Computed values

NaGaO$_2$ (sodium gallate) (I$\bar{4}$2d, no. 122), (110) slab, 5.5 Å slab by DFT (PBEsol) => VBM depth below vacuum 5.55 eV
half-Heusler TiIrAs, (110) slab, 4.2 Å slab by vdW-DF3-opt1 => VBM depth below vacuum 4.27 eV